Simulation summary

Formula & System & Functional & Remark & Result \\
\hline
aqueous Si–N bond cleavage by H2O, assisted by H$_{3}$PO$_{4}$, in the hydrogen-rich nitride or polysilazane cluster model SiH$_{2}$(NH$_{2}$)-NHSiH$_{3}$ & 3 further explicit waters, etchant at 1 mol/L, associative path & PBE0-D3(BJ)/SMD//B3LYP-D4 & this method missed its lab check; the change with temperature is unreliable; probably overstates the barrier, as another protonated group would leave first; ωB97M-V's Si-N barriers are far below those from measured etch rates & log10 of the Eyring rate per bond in s⁻¹ (80 °C, 1 mol/L of etchant) 7.6; log10 of the Eyring rate per bond in s⁻¹ (160 °C, 1 mol/L of etchant) 8.4 \\
aqueous-phase reaction of F⁻ with SiH(OH)$_{2}$-SiH$_{3}$ (Si cluster model) that breaks the Si-Si bond & 3 further explicit waters, etchant at 1 mol/L, associative path & DLPNO-CCSD(T)/CBS//B3LYP-D4 plus ωB97M-V/SMD solvation & this method missed its lab check; the change with temperature is unreliable & log10 of the Eyring rate per bond in s⁻¹ (80 °C, 1 mol/L of etchant) 4.8 \\
the aqueous oxidation of the Si-Si bond of Si(BH3⁻)(SiH3)(OH)-SiH3 (a cluster model of silicon with boron) by peracetic acid & 3 further explicit waters, etchant at 1 mol/L, one-step oxidation & PBE0-D3(BJ)/SMD//B3LYP-D4 & this method missed its lab check; the change with temperature is unreliable & log10 of the Eyring rate per bond in s⁻¹ (80 °C, 1 mol/L of etchant) -2.4 \\
breaking in water of the silicon–oxygen bond of Si(OSiH$_{3}$)$_{2}$(OH)-OSiH$_{3}$, a cluster mimicking SiO$_{2}$, by NH$_{2}$OH binding through its own oxygen & 3 further explicit waters, etchant at 1 mol/L, associative path & r²SCAN-D4/SMD//B3LYP-D4 & this method missed its lab check; the change with temperature is unreliable & log10 of the Eyring rate per bond in s⁻¹ (80 °C, 1 mol/L of etchant) -1.2 \\
aqueous oxidation of the Si-H bond of Si(BH3⁻)(SiH3)(OH)-H (a cluster model of silicon with boron) by peracetic acid & 3 further explicit waters, etchant at 1 mol/L, one-step oxidation & LC-ωPBE-D3(BJ)/SMD//B3LYP-D4 & this method missed its lab check; the change with temperature is unreliable; B3LYP-D4 and ωB97M-V disagree, so the saddle may be misplaced & log10 of the Eyring rate per bond in s⁻¹ (80 °C, 1 mol/L of etchant) -7.2 \\
aqueous cleavage of the Si-C bond of Si(OH)3-CH=CH2 (a cluster model of a low-k film, as made or after a plasma) by OH⁻ & 3 further explicit waters, etchant at 1 mol/L, associative path & ωB97M-V/C-PCM//B3LYP-D4 & this method missed its lab check; the change with temperature is unreliable; B3LYP-D4 and ωB97M-V disagree, so the saddle may be misplaced & log10 of the Eyring rate per bond in s⁻¹ (80 °C, 1 mol/L of etchant) -2.2 \\
reaction in water in which HO$_{2}$⁻ retains its O–O bond while cleaving the Si–Ge bond of a SiH$_{2}$(GeH$_{3}$)-GeH$_{3}$ cluster used to model SiGe & 3 further explicit waters, etchant at 1 mol/L, associative path & ωB97M-V/C-PCM//B3LYP-D4 & this method missed its lab check; the change with temperature is unreliable; ωB97M-V's barriers for Ge and SiGe are far above those from measured etch rates & log10 of the Eyring rate per bond in s⁻¹ (80 °C, 1 mol/L of etchant) 7.3 \\
aqueous cleavage of the Si-Cl bond of Si(OSiH3)(OH)2-Cl (a cluster model of SiO2 with leftover Cl) by acid hydrolysis with H3O⁺ & 3 further explicit waters, etchant at 1 mol/L, associative path & PBE0-D3(BJ)/SMD//B3LYP-D4 & this method missed its lab check; the change with temperature is unreliable; probably too high, as the hydronium must stay beside the bond & log10 of the Eyring rate per bond in s⁻¹ (80 °C, 1 mol/L of etchant) 2.1; log10 of the Eyring rate per bond in s⁻¹ (160 °C, 1 mol/L of etchant) 2.2 \\
the aqueous cleavage of the Si-N bond of Si(NH2)2-NH in the ring Si(NH2)2NH(SiH2NH) (a cluster model of silicon nitride) by HF2⁻ & 3 further explicit waters, etchant at 1 mol/L, associative path & ωB97M-V/C-PCM//B3LYP-D4 & this method missed its lab check; the change with temperature is unreliable; ωB97M-V's Si-N barriers are far below those from measured etch rates & log10 of the Eyring rate per bond in s⁻¹ (80 °C, 1 mol/L of etchant) 3.6 \\
Si–Si bond oxidation in Si(OH)$_{3}$-SiH$_{3}$ (Si cluster model) by aqueous ClO⁻ & 3 further explicit waters, etchant at 1 mol/L, one-step oxidation & DLPNO-CCSD(T)/CBS//B3LYP-D4 plus ωB97M-V/SMD solvation & this method missed its lab check; the change with temperature is unreliable & log10 of the Eyring rate per bond in s⁻¹ (80 °C, 1 mol/L of etchant) 5.3 \\
Ge–Si bond oxidation in GeH(OH)$_{2}$-SiH$_{3}$ (SiGe model cluster) by aqueous HO$_{2}$⁻ & 3 further explicit waters, etchant at 1 mol/L, multistep oxidation & PBE0-D3(BJ)/SMD//B3LYP-D4 & this method missed its lab check; the change with temperature is unreliable; ωB97M-V's barriers for Ge and SiGe are far above those from measured etch rates & log10 of the Eyring rate per bond in s⁻¹ (80 °C, 1 mol/L of etchant) 7.6 \\
reaction of H$_{3}$O⁺(aq) with the low-k SiOCH model cluster Si(OSiH$_{3}$)$_{2}$(OH)-CH$_{3}$ that hydrolyzes the Si–C bond & 3 further explicit waters, etchant at 1 mol/L, dissociative path & ωB97M-V/C-PCM//B3LYP-D4 & this method missed its lab check; the change with temperature is unreliable; probably too high, as the hydronium must stay beside the bond & log10 of the Eyring rate per bond in s⁻¹ (80 °C, 1 mol/L of etchant) -17.3; log10 of the Eyring rate per bond in s⁻¹ (160 °C, 1 mol/L of etchant) -13.6 \\
wet-chemical Ge-H bond oxidation by aqueous H$_{2}$O$_{2}$ in a Ge(SiH$_{3}$)$_{3}$-H cluster representing SiGe & 3 further explicit waters, etchant at 1 mol/L, one-step oxidation & r²SCAN-D4/SMD//B3LYP-D4 & this method missed its lab check; the change with temperature is unreliable; B3LYP-D4 and ωB97M-V disagree, so the saddle may be misplaced; ωB97M-V's barriers for Ge and SiGe are far above those from measured etch rates & log10 of the Eyring rate per bond in s⁻¹ (80 °C, 1 mol/L of etchant) -1.3 \\
oxidation of the Si–Ge bond in Si(OSiH$_{3}$)(GeH$_{3}$)$_{2}$-GeH$_{3}$ (a cluster model of SiGe beneath its native oxide) by HO$_{2}$⁻ in aqueous solution & 3 further explicit waters, etchant at 1 mol/L, multistep oxidation & ωB97M-V/C-PCM//B3LYP-D4 & this method missed its lab check; the change with temperature is unreliable; rough, as its top isn't a saddle; ωB97M-V's barriers for Ge and SiGe are far above those from measured etch rates & log10 of the Eyring rate per bond in s⁻¹ (80 °C, 1 mol/L of etchant) 6.1 \\
aqueous cleavage of the Hf-N bond of Hf(NH2)3-NHHf(NH2)3 (a cluster model of a nitrogen-rich nitride of Hf) by OH⁻ & 3 further explicit waters, etchant at 1 mol/L, hydrolysis & LC-ωPBE-D3(BJ)/SMD//B3LYP-D4 & this method missed its lab check; the change with temperature is unreliable; the metal has fewer neighbors than in many solids, so may react far more easily than its film; the metal may hold too few waters; ωB97M-V's barriers on metals are below measured ones; forms with a further bridge, which can be much lower, were left out & log10 of the Eyring rate per bond in s⁻¹ (80 °C, 1 mol/L of etchant) 4.6 \\
the aqueous cleavage of the Si-O bond of Si(OH)2-O in the ring Si(OH)2O(SiH2O)3 (a cluster model of SiO2) by H3PO4 & 3 further explicit waters, etchant at 1 mol/L, associative path & ωB97M-V/C-PCM//B3LYP-D4 & this method missed its lab check; the change with temperature is unreliable & log10 of the Eyring rate per bond in s⁻¹ (80 °C, 1 mol/L of etchant) -0.5; log10 of the Eyring rate per bond in s⁻¹ (160 °C, 1 mol/L of etchant) -0.2 \\
H$_{2}$SO$_{5}$-induced oxidation in water of the Si–Ge linkage in a SiH$_{2}$(GeH$_{3}$)–GeH$_{3}$ cluster representing SiGe & 3 further explicit waters, etchant at 1 mol/L, its parts already together, one-step oxidation & PBE0-D3(BJ)/SMD//B3LYP-D4 & this method missed its lab check; the change with temperature is unreliable; ωB97M-V's barriers for Ge and SiGe are far above those from measured etch rates & log10 of the Eyring rate per bond in s⁻¹ (80 °C, 1 mol/L of preassociated etchant) -5.4; log10 of the Eyring rate per bond in s⁻¹ (130 °C, 1 mol/L of preassociated etchant) -4.2 \\
F⁻-assisted Ge–Si bond oxidation by H$_{2}$O$_{2}$ in water for the GeH$_{2}$(SiH$_{3}$)-SiH$_{3}$ cluster model of SiGe & 3 further explicit waters, etchant at 1 mol/L, its parts already together, multistep oxidation & PBE0-D3(BJ)/SMD//B3LYP-D4 & this method missed its lab check; the change with temperature is unreliable; ωB97M-V's barriers for Ge and SiGe are far above those from measured etch rates & log10 of the Eyring rate per bond in s⁻¹ (80 °C, 1 mol/L of preassociated etchant) -2.6 \\
aqueous-phase scission of the silicon–nitrogen bond in Si(CH$_{3}$)$_{3}$-NHSiH$_{3}$ (a molecular model for SiCN) by the HF$_{2}$⁻ ion & 3 further explicit waters, etchant at 1 mol/L, associative path & ωB97M-V/C-PCM//B3LYP-D4 & this method missed its lab check; the change with temperature is unreliable; ωB97M-V's Si-N barriers are far below those from measured etch rates & log10 of the Eyring rate per bond in s⁻¹ (80 °C, 1 mol/L of etchant) -2.5 \\
breaking of the Si–O bond by aqueous HF in a Si(NH$_{2}$)(OH)$_{2}$-OSiH$_{3}$ cluster representing silicon oxynitride & 3 further explicit waters, etchant at 1 mol/L, associative path & ωB97M-V/C-PCM//B3LYP-D4 & this method missed its lab check; the change with temperature is unreliable; probably overstates the barrier, as another protonated group would leave first & log10 of the Eyring rate per bond in s⁻¹ (80 °C, 1 mol/L of etchant) 0.7 \\
cleavage of the Si–H bond in SiH(SiH$_{3}$)$_{2}$-H (Si cluster model) by aqueous HF$_{2}$⁻ & 1 further explicit water, etchant at 1 mol/L, associative path & LC-ωPBE-D3(BJ)/SMD//B3LYP-D4 & this method missed its lab check; the change with temperature is unreliable; B3LYP-D4 and ωB97M-V disagree, so the saddle may be misplaced; with so few waters the separated reactants lie too high, so the etchant seems too reactive & log10 of the Eyring rate per bond in s⁻¹ (80 °C, 1 mol/L of etchant) -2.6 \\
aqueous Ge–H oxidation of Ge(OH)$_{3}$-H with HO$_{2}$⁻ as the oxidizing agent & 3 further explicit waters, etchant at 1 mol/L, multistep oxidation & r²SCAN-D4/SMD//B3LYP-D4 & this method missed its lab check; the change with temperature is unreliable; ωB97M-V's barriers for Ge and SiGe are far above those from measured etch rates & log10 of the Eyring rate per bond in s⁻¹ (80 °C, 1 mol/L of etchant) 5.0 \\
Si-N bond scission by aqueous HCl in Si(NH$_{2}$)$_{2}$(OH)-NHSiH$_{3}$ (a model cluster for Si3N4) & 3 further explicit waters, etchant at 1 mol/L, its parts already together, associative path & PBE0-D3(BJ)/SMD//B3LYP-D4 & this method missed its lab check; the change with temperature is unreliable; probably overstates the barrier, as another protonated group would leave first; ωB97M-V's Si-N barriers are far below those from measured etch rates & log10 of the Eyring rate per bond in s⁻¹ (80 °C, 1 mol/L of preassociated etchant) -3.3 \\
the aqueous cleavage of the Ga-O bond of Ga(OH)F(H2O)-OGa(OH)2(H2O) (a cluster model of Ga2O3) by HCl & 3 further explicit waters, etchant at 1 mol/L, its parts already together, a path on which the metal first binds the new group & ωB97M-V/C-PCM//B3LYP-D4 & this method missed its lab check; the change with temperature is unreliable; the metal has fewer neighbors than in many solids, so may react far more easily than its film; the metal may hold too few waters; ωB97M-V's barriers on metals are below measured ones; forms with a further bridge, which can be much lower, were left out & log10 of the Eyring rate per bond in s⁻¹ (80 °C, 1 mol/L of preassociated etchant) 7.3 \\
aqueous cleavage of the Si-Sb bond of SiH2(OH)-SbH2 (a cluster model of antimony-doped silicon) by water & 3 further explicit waters, in pure water, direct path with no adduct & PBE0-D3(BJ)/SMD//B3LYP-D4 & this method missed its lab check; the change with temperature is unreliable & log10 of the Eyring rate per bond in s⁻¹ (80 °C, in pure water) 2.8; log10 of the Eyring rate per bond in s⁻¹ (160 °C, in pure water) 3.3 \\
Si-N bond scission by aqueous H$_{2}$SO$_{4}$ in Si(NH$_{2}$)$_{2}$F-NHSiH$_{3}$ (a model cluster for Si3N4) & 3 further explicit waters, etchant at 1 mol/L, its parts already together, associative path & r²SCAN-D4/SMD//B3LYP-D4 & this method missed its lab check; the change with temperature is unreliable; probably overstates the barrier, as another protonated group would leave first; ωB97M-V's Si-N barriers are far below those from measured etch rates & log10 of the Eyring rate per bond in s⁻¹ (80 °C, 1 mol/L of preassociated etchant) 8.0; log10 of the Eyring rate per bond in s⁻¹ (160 °C, 1 mol/L of preassociated etchant) 9.0 \\
Si–H bond scission in SiH$_{3}$-H by F⁻(aq) & 3 further explicit waters, etchant at 1 mol/L, associative path & LC-ωPBE-D3(BJ)/SMD//B3LYP-D4 & this method missed its lab check; the change with temperature is unreliable & log10 of the Eyring rate per bond in s⁻¹ (80 °C, 1 mol/L of etchant) -5.0 \\
the aqueous cleavage of the Ga-As bond of Ga(OH)2(H2O)-AsH2 (a cluster model of GaAs) by OH⁻ & 3 further explicit waters, etchant at 1 mol/L, hydrolysis & r²SCAN-D4/SMD//B3LYP-D4 & this method missed its lab check; the change with temperature is unreliable; the metal has fewer neighbors than in many solids, so may react far more easily than its film; the metal may hold too few waters; ωB97M-V's barriers on metals are below measured ones & log10 of the Eyring rate per bond in s⁻¹ (80 °C, 1 mol/L of etchant) 0.9 \\
NH$_{3}$ attack on the germanium model cluster Ge(GeH$_{3}$)(OH)$_{2}$-GeH$_{3}$ with Ge–Ge bond rupture in aqueous solution & 3 further explicit waters, etchant at 1 mol/L, direct path with no adduct & LC-ωPBE-D3(BJ)/SMD//B3LYP-D4 & this method missed its lab check; the change with temperature is unreliable; ωB97M-V's barriers for Ge and SiGe are far above those from measured etch rates & log10 of the Eyring rate per bond in s⁻¹ (80 °C, 1 mol/L of etchant) -8.9 \\
oxidative reaction of the HO$_{2}$⁻ ion with the Ge–Ge linkage of GeH(OH)$_{2}$–GeH$_{3}$ (a molecular model of germanium) in aqueous medium & 3 further explicit waters, etchant at 1 mol/L, multistep oxidation & ωB97M-V/C-PCM//B3LYP-D4 & this method missed its lab check; the change with temperature is unreliable; probably too high, as this functional overestimates saddles with a long O-O bond; ωB97M-V's barriers for Ge and SiGe are far above those from measured etch rates & log10 of the Eyring rate per bond in s⁻¹ (80 °C, 1 mol/L of etchant) 1.3 \\
aqueous cleavage of the Si-O bond of Si(OH)-O at a corner of the prism Si6O9, on the edge between its two triangles, whose other corners bear H (a cluster model of SiO2) by water (helped by H3PO4) & 3 further explicit waters, etchant at 1 mol/L, associative path & PBE0-D3(BJ)/SMD//B3LYP-D4 & this method missed its lab check; the change with temperature is unreliable & log10 of the Eyring rate per bond in s⁻¹ (80 °C, 1 mol/L of etchant) -3.1; log10 of the Eyring rate per bond in s⁻¹ (160 °C, 1 mol/L of etchant) -2.4 \\
the aqueous cleavage of the Si-F bond of Si(SiH3)3-F (a cluster model of silicon after a halogen's etch) by OH⁻ & 3 further explicit waters, etchant at 1 mol/L, associative path & PBE0-D3(BJ)/SMD//B3LYP-D4 & this method missed its lab check; the change with temperature is unreliable; rough, as its top isn't a saddle & log10 of the Eyring rate per bond in s⁻¹ (80 °C, 1 mol/L of etchant) 7.7 \\